| crystal | case | theory | remark | result |
|---|---|---|---|---|
| Si(110), with one H on each top Si atom | etch step (*Si)SiF3 + HF(g) → *SiH + SiF4(g) (HF breaking the last Si-Si back bond; once the site has reacted with 2 HF), 1.25 nm² cell | HSE06-D3(BJ)//r²SCAN+rVV10 with a ωB97M-V cluster correction | r2SCAN+rVV10 missed its lab check on barriers; may include the relief of strain in an etched pit | E(TS) − E(adsorbed products) 4.43 eV |
| low-cristobalite SiO2(101) with 4.9 single silanol groups per square nanometre | reaction O-SiH2(NHtBu)* + NH3 → O-SiH2(NH2)* + tBuNH2 (co-reactant's ligand exchange; following O-H* + SiH2(NHtBu)2 → O-SiH2(NHtBu)* + tBuNH2; the grafted Si is bonded to one O of the surface), lateral cell area of 1.63 nm² | rev-vdW-DF2//r²SCAN+rVV10 | r2SCAN+rVV10 missed its lab check on barriers; a higher saddle may lie on the way; a lower path may exist; the by-product is still bonded | reverse activation barrier measured from the adsorbed final state 0.17 eV |